Q: What does rev-vdW-DF2 give for the band of the O-H stretch of hydrogen-bonded OH bonded to Si (the higher in wavenumber of 2 such; one mode per cell) at the reacting site after the step Si-O-H* + HfCl4 → Si-O-HfCl3* + HCl (earlier: SiCl4 binds at O-H and loses Cl as HCl, then H2O replaces the grafted group's Cl with OH, releasing HCl (three times)) on α-cristobalite SiO2(101) with 4.9 single silanols per nm² (1.6 nm² cell) (remark: the product may have lower forms)?
A: The mean bond length ⟨r⟩ of the stretching bonds is 0.987 Å.